Simulation summary

ωB97M-V//r2SCAN+rVV10 predicts that the reaction Ru(tmm)(CO)3 → Ru(tmm)(CO)2* + CO (Ru(tmm)(CO)3 = tricarbonyl(trimethylenemethane)ruthenium) at a full inhibitor layer of 3-hexyne (bound by hexyne + H* → C6H11*; 2.5 per nm²) on amorphous HfO2 with 6.7 OH/nm² (1.19 nm² cell) (remark: not checked against measurements; a higher saddle may lie on the way; from a constrained structure, not a true saddle; one patch of a glass that a learned potential made) has a saddle-point energy relative to the isolated reactants of 2.91 eV, an activation energy Ea referenced to the adsorbed state of 3.54 eV and an increase in TS energy caused by the inhibitor, relative to the uninhibited surface, each at its best site of 2.20 eV.

optB88-vdW//r2SCAN+rVV10 predicts that the reaction O-H* + MoO2Cl2 → O-MoO2Cl* + HCl at a full inhibitor layer of butylamine (bound by BuNH2 + OH* → C4H10N* + H2O; 3.6 per nm²) on amorphous Al2O3 with 7.2 OH/nm² (1.11 nm² cell) (remark: not checked against measurements; an unconfirmed saddle; one patch of a glass that a learned potential made; the slab has a lower form) has a saddle-point energy relative to the isolated reactants of -0.29 eV and an activation energy Ea referenced to the adsorbed state of 0.69 eV.